Calculated properties

r2SCAN ΔSCF on HSE06 geometries predicts that an N atom (bonded to 4 Si at 1.82 to 2.02 Å; 4.6 Å from the defect's centre; 5.5 Å into the amorphous Si3N4 from the interface at the N face (000-1) of GaN) at an N vacancy (charge +3; 5.1 Å into the amorphous Si3N4 from the interface at the Ga face (0001) of GaN) in a stack of Si<sub>3</sub>N<sub>4</sub>/GaN (polar faces) (remark: atoms' shifts narrowly missed their lab check; one small model of the interface; includes a wider rearrangement of the stack; a lower structure may be missing) has a ΔE<sub>B</sub>(N 1s) relative to the same atom in the defect-free system of 1.94 eV.
PBEsol ΔSCF on r2SCAN+rVV10 geometries gives an N atom (in C9H24HfN3; bonded to 2 C and Hf, and to Al of the surface; one of 2 alike) of reacted Hf(NEtMe)4 (split into C9H24HfN3 (on Al and N) and C3H8N (on Al)) on clean AlN(10-10) (θ = 0.59 nm⁻²) (remark: not checked against measurements; other products may be lower) a N 1s BE shift with respect to N attached to 2 C and one Hf in gas-phase tetrakis(ethylmethylamino)hafnium of 0.76 eV.
r2SCAN ΔSCF on HSE06 geometries predicts that an N atom (bonded to 2 Si at 1.68 to 1.72 Å and 1 Al at 1.86 Å; bonded to the added Al; 2.9 Å into the amorphous Si3N4 from the interface) at a Si dangling bond (backed by three N) with Al in place of the Si (charge -1; spin moment 1 μB; 2.1 Å into the amorphous Si3N4 from the interface) in a stack of SiO<sub>2</sub>/Si<sub>3</sub>N<sub>4</sub> stack (remark: atoms' shifts narrowly missed their lab check; one small model of the interface; the mean of any spin-split line) has a ΔE<sub>B</sub>(N 1s) relative to the same atom in the defect-free system of -1.64 eV.
PBEsol ΔSCF on r2SCAN+rVV10 geometries gives an N atom (bonded to 2 C and Zr, and to Ga of the surface; one of 2 alike) of intact adsorbed Zr(NMe2)4 on bare GaAs(110) (coverage 0.74 per nm²) (remark: not checked against measurements) a ΔE<sub>b</sub>(N 1s) vs. gas-phase Zr[N(CH3)2]4 (N bonded to 2 C and Zr) of 0.77 eV.
HSE06 ΔSCF on r2SCAN+rVV10 geometries gives an N atom (in a molecule with no bond to the surface; bonded to 2 H and N; accepting an H bond from O) of intact adsorbed MeNHNH2 on silanol-terminated SiO<sub>2</sub> (α-cristobalite, (101) face) with 4.9 single ≡Si–OH sites per nm² (θ = 0.61 nm⁻²) (remark: not checked against measurements) a core-level N 1s binding-energy shift (relative to N bonded to 2 H and N in gaseous MeNHNH2) of 0.77 eV.
PBEsol ΔSCF on r2SCAN geometries gives Mg on B's site next to Mg on B's site in h-BN in P63/mmc (at the measured lattice, charge 0, atom: N with 1 B at 1.46 Å, 1 N at 1.57 Å and 2 Mg at 2.03 to 2.08 Å, 1.0 Å from the defect) (remark: such values missed their lab check) a ΔBE(N 1s) vs. defect-free bulk of 0.05 eV.
HSE06 ΔSCF on r2SCAN+rVV10 geometries predicts that an N atom (in C8H24HfN4; bonded to 2 C and Hf, and to Ge of the surface) of reacted Hf(NMe2)4 (turned into C8H24ClHfN4 (with Cl from the slab, on Ge)) on Cl/Ge(100)-(2×1) (1 ML, one Cl per dimer atom) (θ = 0.78 nm⁻²) (remark: not checked against measurements; other products may be lower) has a N 1s binding energy shift relative to N bonded to 2 C and one Hf in gas-phase TDMAH of 1.44 eV.
r2SCAN ΔSCF predicts that Rh<sub>i</sub> in GaN (gallium nitride) (charge +3, atom: N with 4 Ga at 2.01 to 2.05 Å and 1 Rh at 2.21 Å, 2.2 Å from the defect) (remark: such values missed their lab check) has a ΔBE(N 1s) vs. defect-free bulk of 1.71 eV, an initial-state term of ΔE<sub>B</sub>(N 1s) (defective minus perfect crystal) of 2.08 eV and a final-state term of the N 1s CLS (referenced to the defect-free bulk) of -0.37 eV.
HSE06 ΔSCF gives an N atom (bonded to 1 H at 1.03 Å and 3 Si at 1.86 to 1.96 Å; bonded to the added H; 1.2 Å into the amorphous SiO2 from the interface at the Si face (0001) of 4H-SiC) at interstitial H (charge +1; 1.4 Å into the amorphous SiO2 from the interface at the Si face (0001) of 4H-SiC) in a stack of 4H-SiC substrate with its polar faces covered by nitrided SiO<sub>2</sub> (remark: atoms' shifts narrowly missed their lab check; one small model of the interface) a ΔE<sub>B</sub>(N 1s) relative to the same atom in the defect-free system of 2.66 eV.
r2SCAN ΔSCF on r2SCAN+rVV10 geometries gives an N atom (in C8H25N4Sn; bonded to 2 C and Sn; one of 2 alike) of reacted Sn(NMe2)4 (turned into C8H25N4Sn (with H from the slab, on Hf and N)) on aminated monoclinic HfO2(001), with 3.8 bridging NH2 and 3.8 bridging OH per nm² (coverage 0.95 per nm²) (remark: not checked against measurements; the surface is metastable, as it has a lower form; other products may be lower) a shift in N 1s binding energy from that of N bonded to 2 C and Sn in tetrakis(dimethylamido)tin(IV) vapour of -1.32 eV, a N 1s core-level shift in the initial-state approximation, referenced to N bonded to 2 C and Sn in gaseous tetrakis(dimethylamino)tin of -0.55 eV and a final-state contribution to the N 1s core-level shift vs. N bonded to 2 C and Sn in gas-phase Sn(NMe2)4 of -0.77 eV.
PBEsol ΔSCF on r2SCAN+rVV10 geometries gives an N atom (bonded to 2 C and Si, and to Si of the surface) of intact adsorbed SiH3(NEt2) on clean NiSi(010) slab (Miller indices referred to the Pnma cell with b shortest) (θ = 0.89 nm⁻²) (remark: not checked against measurements; the thin slab distorts; the surface is metastable, as it has a lower form) a core-level N 1s binding-energy shift (relative to N bonded to 2 C and Si in gaseous SiH3(NEt2), after adding the adsorbate-free surface's work function) of 0.56 eV.
r2SCAN ΔSCF on HSE06 geometries gives an N atom (bonded to 3 Si at 1.69 to 1.78 Å; 4.3 Å from the defect's centre; 1.7 Å into the amorphous Si2N2O from the interface) at an N vacancy (charge +1; 0.7 Å into the amorphous Si2N2O from the interface) in a stack of Si<sub>2</sub>N<sub>2</sub>O film on the Si(001) substrate (remark: atoms' shifts narrowly missed their lab check; one small model of the interface; atoms move off their sites; not converged with the cell's size) a N 1s binding energy shift relative to the average inside the defect-free amorphous Si<sub>2</sub>N<sub>2</sub>O of -0.21 eV.
HSE06 ΔSCF gives an N atom (bonded to 4 Ga at 1.94 to 1.96 Å; 3.2 Å from the defect's centre; 3.5 Å into the GaN from the interface at the N face (000-1) of GaN) at an N vacancy (charge 0; spin moment 1 μB; 3.6 Å into the GaN from the interface at the N face (000-1) of GaN) in a stack of commensurately strained Al<sub>0.25</sub>Ga<sub>0.75</sub>N on (0001) GaN (remark: atoms' shifts narrowly missed their lab check; one small model of the interface; the alloy is an ordered stand-in; the mean of any spin-split line) a ΔE<sub>B</sub>(N 1s) relative to the same atom in the defect-free system of -0.13 eV.
HSE06 ΔSCF on r2SCAN+rVV10 geometries predicts that an N atom (in C5H16NSi2; bonded to H and 2 Si, and to Si of the surface; donating an H bond to N) of reacted SiMe3(NHSiMe3) (split into C5H16NSi2 (on N and Si) and CH3 (on Si)) on clean (0001) surface of β-Si<sub>3</sub>N<sub>4</sub> (θ = 0.67 nm⁻²) (remark: not checked against measurements; the surface is metastable, as it has a lower form; other products may be lower) has a N 1s core-level shift with respect to N with H and 2 Si neighbors in free SiMe3(NHSiMe3) of 1.46 eV.
PBEsol ΔSCF on r2SCAN+rVV10 geometries gives an N atom (in C8H24N4Zr; bonded to 2 C and Zr; one of 2 alike) of reacted Zr(NMe2)4 (split into C4H12F2N2Zr (with F2 from the slab, with no bond to the surface) and 2 × C2H6N (on Si)) on F/Si(100)-(2×1) (1 ML, one F per dimer atom) (θ = 0.85 nm⁻²) (remark: not checked against measurements; other products may be lower) a ΔE<sub>b</sub>(N 1s) vs. gas-phase Zr[N(CH3)2]4 (N bonded to 2 C and Zr) of 0.29 eV.
RPBE ΔSCF on r2SCAN+rVV10 geometries gives an N atom (bonded to 2 C and Ta, and to Ru of the surface; one of 2 alike) of intact adsorbed Ta(NMe2)5 on bare RuAl(110) (coverage 1.00 per nm²) (remark: not checked against measurements; at best metastable, as a reacted form is lower) a core-level N 1s binding-energy shift (relative to N bonded to 2 C and Ta in gaseous Ta(NMe2)5, a mean over 5 such atoms, after adding the adsorbate-free surface's work function) of 0.29 eV.